Mn2Ge, (10-10) film, about 14 Å thick, with Ni for the outermost Mn
functional: PBEsol
density of states within about 0.2 eV of the Fermi energy: 0.899 states/eV per atom
spin polarisation of the electronic states near the Fermi level: -3.77 %
maximum site-projected spin moment: 2.538 μ_B

Sm-type Li
functional: HSE06
density of states within about 0.2 eV of the Fermi energy: 0.404 states/eV per atom
average band velocity magnitude at E_F: 9.407 10⁵ m/s

W₄Mo₄Cr (110) surface [Fmmm], 8.0-Å-thick slab
functional: PBEsol
density of states within about 0.2 eV of the Fermi energy: 1.012 states/eV per atom

Y₅Ir₂, (001)-cut slab, about 7 Å thick, with ruthenium in place of the outermost iridium
functional: HSE12+SOC
density of states within about 0.2 eV of the Fermi energy: 0.490 states/eV per atom

Y₃RhNi (010) surface [P2₁/m], 3.9-Å-thick slab
functional: r2SCAN
density of states within about 0.2 eV of the Fermi energy: 0.672 states/eV per atom

V4Cr [R-3m], (10-11) surface, 10.3 Å film
functional: LDA
density of states within about 0.2 eV of the Fermi energy: 1.290 states/eV per atom

LaPdCuSn₂ (100) surface [P4/nmm], 6.7-Å-thick slab
functional: rev-vdW-DF2
density of states within about 0.2 eV of the Fermi energy: 0.798 states/eV per atom

MnRhNiGa (110) surface [F4̄3m], 8.3-Å-thick slab
functional: PBEsol
density of states within about 0.2 eV of the Fermi energy: 0.560 states/eV per atom
spin polarisation of the electronic states near the Fermi level: 2.08 %
maximum site-projected spin moment: 3.801 μ_B

La2PdAl6, (10-10) film, about 10 Å thick (on the ordered crystal's own axes), with Ga for the outermost Al
functional: optB88-vdW
density of states within about 0.2 eV of the Fermi energy: 0.468 states/eV per atom

V3CrSe8 [R-3m], sheet, 1 layer
functional: HSE03
remark: doubtful: the cells may be in different spin or electronic states, so their differences needn't come from the stated change
density of states within about 0.2 eV of the Fermi energy: 0.180 states/eV per atom
spin polarisation of the electronic states near the Fermi level: 45.22 %
maximum site-projected spin moment: 2.933 μ_B

YVGe (100) surface [P4/nmm], 9.6-Å-thick slab
functional: r2SCAN+D3(BJ)
remark: doubtful
density of states within about 0.2 eV of the Fermi energy: 0.684 states/eV per atom
spin polarisation of the electronic states near the Fermi level: -7.59 %
maximum site-projected spin moment: 2.021 μ_B

HfZrAg (110) surface [I4mm], 4.5-Å-thick slab
functional: PBEsol
density of states within about 0.2 eV of the Fermi energy: 1.478 states/eV per atom